DFT results

r2SCAN meta-GGA run on Sr2AgIn2 in C2/m, no. 12 finished: electrons per atom (filled shells, Ag 4d) = 9.8, band centre from the Fermi level (filled shells, Ag 4d) = -4.86 eV, electrons per atom (filled shells, In 5s) = 1.5, band centre from the Fermi level (filled shells, In 5s) = -5.33 eV, electrons per atom (filled shells, In 5p) = 2.8, band centre from the Fermi level (filled shells, In 5p) = -1.48 eV
r2SCAN meta-GGA run on Ba2CuO2Se in P4/mmm, no. 123 finished: electrons per atom (filled shells, Se 4p) = 5.4, band centre from the Fermi level (filled shells, Se 4p) = -1.02 eV
r2SCAN meta-GGA run on SrAg2RuF8 in P2/m, no. 10 finished: electrons per atom (filled shells, Ag 4d) = 9.9, band centre from the valence band top (filled shells, Ag 4d) = -1.20 eV, electrons per atom (filled shells, Ru 4d) = 5.6, band centre from the valence band top (filled shells, Ru 4d) = -3.72 eV, electrons per atom (filled shells, F 2p) = 5.6, band centre from the valence band top (filled shells, F 2p) = -4.46 eV
r2SCAN meta-GGA run on Ca2PtZn3Ge4 in P-4m2, no. 115 finished: electrons per atom (filled shells, Ge 4p) = 3.6, band centre from the Fermi level (filled shells, Ge 4p) = -3.30 eV
r2SCAN meta-GGA run on Ca2Cu2Al in Immm finished: electrons per atom (filled shells, Cu 3d) = 9.8, band centre from the Fermi level (filled shells, Cu 3d) = -3.11 eV, electrons per atom (filled shells, Al 3p) = 3.3, band centre from the Fermi level (filled shells, Al 3p) = -1.94 eV
r²SCAN+U run on perovskite KNiF3 finished: electrons per atom (filled shells, K 3p) = 6.0, band centre from the valence band top (filled shells, K 3p) = -10.35 eV, electrons per atom (filled shells, Ni 3d) = 8.1, band centre from the valence band top (filled shells, Ni 3d) = -1.42 eV, electrons per atom (filled shells, F 2p) = 5.8, band centre from the valence band top (filled shells, F 2p) = -2.49 eV
r2SCAN meta-GGA run on Mg2InSn2 in P4/mbm, no. 127 finished: electrons per atom (filled shells, Sn 5p) = 3.3, band centre from the Fermi level (filled shells, Sn 5p) = -2.85 eV
r²SCAN+rVV10 run on Rb2TiCl5F in I4mm, no. 107 finished: electrons per atom (filled shells, F 2p) = 5.5, band centre from the valence band top (filled shells, F 2p) = -3.81 eV
r2SCAN meta-GGA run on Zr2W3Si4 in Pnma finished: electrons per atom (filled shells, Zr 4d) = 3.2, band centre from the Fermi level (filled shells, Zr 4d) = -3.12 eV, electrons per atom (filled shells, W 5d) = 5.3, band centre from the Fermi level (filled shells, W 5d) = -3.24 eV, electrons per atom (filled shells, Si 3p) = 2.8, band centre from the Fermi level (filled shells, Si 3p) = -4.48 eV
r2SCAN meta-GGA run on Sr2IrPt3Sb4 in P-4m2 finished: electrons per atom (filled shells, Ir 5d) = 8.4, band centre from the Fermi level (filled shells, Ir 5d) = -2.45 eV, electrons per atom (filled shells, Pt 5d) = 9.2, band centre from the Fermi level (filled shells, Pt 5d) = -3.74 eV, electrons per atom (filled shells, Sb 5s) = 1.7, band centre from the Fermi level (filled shells, Sb 5s) = -10.12 eV
r²SCAN+U run on RbCeSn2Cl8 in C2/m finished: electrons per atom (filled shells, Rb 4p) = 6.0, band centre from the valence band top (filled shells, Rb 4p) = -9.97 eV, electrons per atom (filled shells, Ce 5d) = 1.5, electrons per atom (filled shells, Ce 4f) = 1.2, band centre from the valence band top (filled shells, Ce 4f) = -0.14 eV, electrons per atom (filled shells, Sn 5s) = 1.9
r²SCAN+rVV10 run on ZrGeSeS3 in Cmc21 finished: electrons per atom (filled shells, S 3p) = 4.3, band centre from the valence band top (filled shells, S 3p) = -3.76 eV
r2SCAN meta-GGA run on LaGaAl2 in Amm2, no. 38 finished: electrons per atom (filled shells, Ga 4p) = 2.1, band centre from the Fermi level (filled shells, Ga 4p) = -2.92 eV, electrons per atom (filled shells, Al 3p) = 2.0, band centre from the Fermi level (filled shells, Al 3p) = -3.04 eV
r2SCAN meta-GGA run on Ba3Sr3Ca8 in C2/m finished: electrons per atom (filled shells, Ba 5p) = 6.0, band centre from the valence band top (filled shells, Ba 5p) = -14.54 eV
r²SCAN+rVV10 run on LaMnSb2 in P4/nmm, no. 129 finished: electrons per atom (filled shells, La 5d) = 2.3, band centre from the Fermi level (filled shells, La 5d) = -2.69 eV, electrons per atom (filled shells, La 4f) = 0.2, band centre from the Fermi level (filled shells, La 4f) = -1.82 eV, electrons per atom (filled shells, Mn 3d) = 5.5, band centre from the Fermi level (filled shells, Mn 3d) = -3.52 eV
r2SCAN meta-GGA run on Cu2SO4 in C2/c, no. 15 finished: electrons per atom (filled shells, Cu 3d) = 9.7, band centre from the valence band top (filled shells, Cu 3d) = -1.33 eV, electrons per atom (filled shells, S 3p) = 1.3, band centre from the valence band top (filled shells, S 3p) = -9.53 eV, electrons per atom (filled shells, O 2p) = 4.7, band centre from the valence band top (filled shells, O 2p) = -6.21 eV